Calculated properties

1. ZrPt2Se5Te (Cm), free-standing 2D crystal, 2 monolayers: optB88-vdW hole mass (harmonic mean over directions) 0.690 m_e
2. VRu4Si3 (P4/mmm), neutral Ru(V) defect, 32-atom simulation cell: DFT (PBEsol) density of states within about 0.4 eV of the Fermi level 0.610 states/eV per atom, spin polarisation near the Fermi level 33.20 %, net spin moment of the cell 2.1 μB, largest spin moment on one atom 0.868 μB
3. Ca3Mg2In3 (Immm), (010) surface, 7.4 Å film: DFT (PBEsol) (remark: doubtful) density of states within about 0.2 eV of the Fermi level 0.832 states/eV per atom
4. CoPtO4 (I41md), Cu(Co) defect, 1 out of 4: mBEEF density of states within about 0.4 eV of the Fermi level 0.440 states/eV per atom, spin polarisation near the Fermi level -36.07 %, net spin moment of the cell 9.346 μB, largest spin moment on one atom 2.493 μB